Computed values

the reaction Rh(MeCp)(chd)* → Rh(cyclo[C(CH2)CHCHCHCH])(chd)* + H* on Rh(211) (chd: 1,3-cyclohexadiene) was studied in rev-vdW-DF2 (remark: this method puts whole depositions too far uphill; a bond is so stretched that an adsorbate may be little more than its pieces), where its reaction energy (each species adsorbed separately) equals -1.61 eV. The etch step (*O)3SiF + HF(g) + HF(g) → (*O)2SiF2 + *OH + HF(g) (HF breaking the Si-O back bond, with a second HF as the proton's relay) on amorphous SiO₂ terminated with free OH groups at 1.4 per nm² (at the Si that starts bonded to F at 1.58, O at 1.63, O at 1.63 and O at 1.65 Å, whose 1.65 Å bond breaks, 1.45 nm² cell) was studied in r²SCAN+rVV10 (remark: not checked against measurements; one patch of a glass that a learned potential made; one site of one small amorphous model; other bonds change too; the surface is metastable, as it has a lower form), where its reaction energy (from the separated reactants to the separated products) equals -2.12 eV, its reaction energy (from the separated reactants to the adsorbed products, before desorption) equals -2.63 eV and its desorption energy of the gaseous product equals 0.51 eV. The reaction AcOH → C2H3O2* + H* (by C-H scission; AcOH = acetic acid) on clean W(110) (1.13 nm² cell) was studied in rev-vdW-DF2//r²SCAN+rVV10 (remark: not checked against measurements), where its reaction energy (from the separated reactants to the adsorbed products, with the surface annealed) equals -1.84 eV. Within HSE06-D3(BJ)//r²SCAN+rVV10, the reaction triazole* → triazole at a full inhibitor layer of 1,2,4-triazole (bound by triazole + OH* → C2H2N3* + H2O; 2.7 per nm²) on amorphous Al₂O₃ surface bearing 7.2 OH groups per nm² (1.11 nm² cell) (remark: r2SCAN+rVV10 missed its lab check on layers' densities and losses; one patch of a glass that a learned potential made; the slab has a lower form) is found to have a reaction energy (to the adsorbed products) of 0.46 eV, a reaction energy (to the separated products) of 1.77 eV and a desorption energy of the gaseous product of 1.31 eV.